NV (charge state −1) in diamond with a C-13 isotope fraction of 2.4% under an applied strain of (−1, −1, 0)%; r2SCAN hyperfine tensors; nuclear-spin quantum memories per color center: 0.940
OV⁰ defect in cubic SiC strained by (−1, −1, 0)% with isotopic abundances of 3% for ¹³C and 1% for ²⁹Si; PBE (216 sites) and PyCCE; nuclear-spin quantum memories per color center: 0.483; Ramsey dephasing time: 1.25 µs; spin-echo coherence time: 1.30 ms